Simulation summary

half-Heusler NiZrGe, type: ZrBeSi
functional: the RPA on a second structure type (on r2SCAN's orbitals)
relative energy ΔE of the ZrBeSi structure type (RPA): 113 meV per atom

ScAuSi [F-43m], type: ZrBeSi
functional: the RPA on a second structure type (on r2SCAN's orbitals)
relative energy ΔE of the ZrBeSi structure type (RPA): 0.0 meV per atom
absolute energy difference with respect to the ZrBeSi-type polymorph in the random-phase approximation: 0.0 meV per atom

potassium barium antimonide (KBaSb) [#216], type: ZrBeSi
functional: the RPA on a second structure type (on r2SCAN's orbitals)
relative energy ΔE of the ZrBeSi structure type (RPA): -54 meV per atom